Calculated properties

orthorhombic Np2K3O5F2 (space group Cmcm), 237Np Mössbauer spectroscopy by DFT (r2SCAN) -> average isomer shift relative to NpAl2 -23 mm/s
Ruddlesden-Popper HfSr2O4 by DFT (r2SCAN) -> Hf 5d electron count per atom (filled states) 1.8, band center ε_5d − E_VBM of occupied Hf states -2.89 eV, O 2p electron count per atom (filled states) 5.2, band center ε_2p − E_VBM of occupied O states -1.59 eV
tetragonal RbScSe4 (rubidium scandium selenide) (space group P4/nbm) by r2SCAN+rVV10 -> CBM effective mass 0.66 m_e
monoclinic CoBaTeO5 (space group C2/c) by r2SCAN+U shifted to the HSE06 gap -> direct absorption edge (α = 1 μm⁻¹) 3.46 eV, theoretical offset of the absorption onset above the band gap 0.69 eV, direct absorption edge (α = 10 μm⁻¹) 4.17 eV, direct contribution to the absorption coefficient at 589 nm 0.00 per μm, limiting efficiency of a 0.5-micrometre-thick solar cell based on the direct absorption spectrum 1.8 %